Calculated properties

1. Ge2IrNb2Rh (Pm, No. 6): r²SCAN formation energy -0.70 eV per atom
2. MoFeRhPt (I-4m2): r²SCAN formation energy -0.25 eV per atom
3. Chevrel-phase KMo6S8: r²SCAN formation energy -0.90 eV per atom
4. MgSb2 (Immm): r²SCAN+rVV10 formation energy -0.13 eV per atom